First-principles data

r²SCAN predicts that InAlAs2 (110) contacted by HfB2 has an interface energy E_int of 1.84 J/m².

r²SCAN+rVV10 gives hexagonal La10Si8O3 (10-10)/anti-K2NiF4-type Ca4P2O (001) a shortest interatomic distance across the interface of 2.88 Å and an interface dipole Δ of 0.61 eV.

r²SCAN+rVV10 gives Pd (001) in contact with corundum-type Al2O3 (01−12) (remark: this method failed a lab check: a work of adhesion's change between two substrates) an ideal work of separation (W_sep) of 1.49 J/m², a work of adhesion (lesser of the work of separation and twice the metal surface energy) of 1.49 J/m² and a wetting angle of 107 deg. Measurements on Pd on Al2O3 find a work of adhesion of 0.477 J/m² (polycrystal, liquid metal).

r²SCAN+rVV10 predicts that Pb (111) in contact with Hf-terminated SrHfO3 (101) has an interfacial spacing d of 2.57 Å.